{"formula": "BaRh", "sg": "R-3m", "xc": "r2SCAN+rVV10", "average interband dielectric loss factor ε″ over the 800–2500 nm band": 19}
{"formula": "trigonal BaLaIr", "sg": "#164", "xc": "r2SCAN+rVV10", "average interband dielectric loss factor ε″ over the 800–2500 nm band": 21}
{"formula": "monoclinic Y₂Ir₂Si₂C", "sg": "#12", "xc": "r²SCAN", "average interband dielectric loss factor ε″ over the 800–2500 nm band": 27}
{"formula": "tetragonal ThPtSi", "sg": "#109", "xc": "r²SCAN", "average interband dielectric loss factor ε″ over the 800–2500 nm band": 29}
{"formula": "tetragonal Zr₂Cu₂Au", "sg": "#127", "xc": "r²SCAN", "average interband dielectric loss factor ε″ over the 800–2500 nm band": 25}
{"formula": "tetragonal Co₄ZnGa₅", "sg": "#123", "xc": "r²SCAN", "average interband dielectric loss factor ε″ over the 800–2500 nm band": 37}
{"formula": "Zr2Zn3Al3", "sg": "Pmmm", "xc": "r²SCAN", "average interband dielectric loss factor ε″ over the 800–2500 nm band": 13}
{"formula": "orthorhombic Ti₃NiIr₂GaAl₂", "sg": "#38", "xc": "r²SCAN", "average interband dielectric loss factor ε″ over the 800–2500 nm band": 30}
{"formula": "hexagonal PrRhSn", "sg": "#189", "xc": "r²SCAN", "average interband dielectric loss factor ε″ over the 800–2500 nm band": 25}
{"formula": "trigonal Y₂Pd₆Ge", "sg": "#164", "xc": "r²SCAN", "average interband dielectric loss factor ε″ over the 800–2500 nm band": 28}
{"formula": "tetragonal Ti₂NbIn", "sg": "#123", "xc": "r²SCAN", "average interband dielectric loss factor ε″ over the 800–2500 nm band": 29}
{"formula": "hexagonal Ta₂IrGa₃", "sg": "#194", "xc": "r²SCAN", "average interband dielectric loss factor ε″ over the 800–2500 nm band": 35}
{"formula": "tetragonal BaAu₄As₃", "sg": "#123", "xc": "r²SCAN", "average interband dielectric loss factor ε″ over the 800–2500 nm band": 26}
{"formula": "monoclinic Ba₄RhI₂Cl", "sg": "#10", "xc": "r2SCAN+rVV10", "average interband dielectric loss factor ε″ over the 800–2500 nm band": 3.9}
{"formula": "tetragonal Zr₃Ru₅B₂", "sg": "#127", "xc": "r²SCAN", "average interband dielectric loss factor ε″ over the 800–2500 nm band": 27}
{"formula": "trigonal LaAg₈In₃", "sg": "#156", "xc": "r²SCAN", "average interband dielectric loss factor ε″ over the 800–2500 nm band": 77}
{"formula": "orthorhombic Pd₆Cu₅Bi", "sg": "#65", "xc": "r²SCAN", "average interband dielectric loss factor ε″ over the 800–2500 nm band": 38}
{"formula": "orthorhombic La₃Ag₂Zn₂Si₄", "sg": "#71", "xc": "r²SCAN", "average interband dielectric loss factor ε″ over the 800–2500 nm band": 23}
{"formula": "rhombohedral Zr₂ZnAl₃", "sg": "#166", "xc": "r²SCAN", "average interband dielectric loss factor ε″ over the 800–2500 nm band": 32}
{"formula": "monoclinic Sr₂LaIn₂Sb₄", "sg": "#12", "xc": "r2SCAN+rVV10", "average interband dielectric loss factor ε″ over the 800–2500 nm band": 12}
{"formula": "tetragonal Sc₅SbTe₄", "sg": "#87", "xc": "r2SCAN+rVV10", "average interband dielectric loss factor ε″ over the 800–2500 nm band": 5.0}
{"formula": "tetragonal Ni₄Rh₄Pt", "sg": "#139", "xc": "r²SCAN", "average interband dielectric loss factor ε″ over the 800–2500 nm band": 70}
{"formula": "orthorhombic LaRhC₂", "sg": "#38", "xc": "r²SCAN", "average interband dielectric loss factor ε″ over the 800–2500 nm band": 5.1}
{"formula": "Sr2MgIn4Al3", "sg": "P-4m2", "xc": "r²SCAN", "average interband dielectric loss factor ε″ over the 800–2500 nm band": 22}
{"formula": "orthorhombic Y₄IrSe₂S", "sg": "#74", "xc": "r²SCAN", "average interband dielectric loss factor ε″ over the 800–2500 nm band": 14}
{"formula": "orthorhombic YbPtGe", "sg": "#62", "xc": "r²SCAN", "average interband dielectric loss factor ε″ over the 800–2500 nm band": 39}
{"formula": "orthorhombic BaRh₃GeB", "sg": "#63", "xc": "r²SCAN", "average interband dielectric loss factor ε″ over the 800–2500 nm band": 26}
{"formula": "hexagonal Ni₂InAl", "sg": "#194", "xc": "r²SCAN", "average interband dielectric loss factor ε″ over the 800–2500 nm band": 14}
{"formula": "Mn2InC", "sg": "P63/mmc", "xc": "r²SCAN", "average interband dielectric loss factor ε″ over the 800–2500 nm band": 31}
{"formula": "hexagonal Ni₆BAs₂", "sg": "#189", "xc": "r²SCAN", "average interband dielectric loss factor ε″ over the 800–2500 nm band": 34}
{"formula": "orthorhombic NiAu₃Zn", "sg": "#63", "xc": "r²SCAN", "average interband dielectric loss factor ε″ over the 800–2500 nm band": 20}
{"formula": "orthorhombic BaIrB", "sg": "#64", "xc": "r²SCAN", "average interband dielectric loss factor ε″ over the 800–2500 nm band": 22}